First-principles data

With PBEsol, we obtain for neutral v$_{\mathrm{N}}$ in CaHf$_8$Zr$_{12}$Nb$_6$N$_{27}$ (space group Fm$\bar{3}$m, #225) (N-rich growth conditions) a defect formation energy of 0.90 eV.
With r²SCAN+rVV10, we obtain for neutral v$_{\mathrm{In}}$ in InGeTe (space group R$\bar{3}$m, #166) (In-rich growth conditions) a defect formation energy of 2.23 eV.
Calculations on neutral v$_{\mathrm{N}}$ in Lu$_7$ScHf$_6$N$_{14}$ (space group P1, #1) (N-rich growth conditions) with r²SCAN yield a defect formation energy of 4.51 eV.
With r²SCAN, we obtain for a neutral O vacancy in SrCa3Hf4O12 (space group Pm) (O-rich) a defect formation energy of 7.13 eV.